HSE06+D3(BJ)//r2SCAN+rVV10 run on one Mg adatom on Si(111):F (one F on each surface Si) (remark: the same calculation in r2SCAN+rVV10 missed its lab check on metal adatoms; the program warned about an electronic state; an idealized termination) finished: adatom adsorption energy, E_ads = E(slab+atom) − E(slab) − E(atom) = -0.726 eV
GGA-PBEsol run on single Cu adatom on Ga-substituted Al(111) (Ga in 1/4 of the top layer) (remark: the same calculation in r2SCAN+rVV10 missed its lab check on metal adatoms; the adatom is metastable, as it's lower once it enters or rearranges the surface; the added element's arrangement is assumed) finished: adatom adsorption energy, E_ads = E(slab+atom) − E(slab) − E(atom) = -3.162 eV